{"formula": "Co2Ti3Sb(PO4)6", "sg": "P1", "xc": "r2SCAN+U", "average atomic basin volume of cobalt from Bader analysis [Å^3]": 10.8, "average atomic basin volume of titanium from Bader analysis [Å^3]": 7.3, "average atomic basin volume of antimony from Bader analysis [Å^3]": 16.3, "average atomic basin volume of phosphorus from Bader analysis [Å^3]": 2.8, "average atomic basin volume of oxygen from Bader analysis [Å^3]": 15.1}
{"formula": "Co2 Ge2 Pd1 Pt1", "sg": "P4mm", "xc": "DFT (r2SCAN)", "average atomic basin volume of cobalt from Bader analysis [Å^3]": 10.8, "average atomic basin volume of palladium from Bader analysis [Å^3]": 16.2, "average atomic basin volume of platinum from Bader analysis [Å^3]": 18.9, "average atomic basin volume of germanium from Bader analysis [Å^3]": 12.8}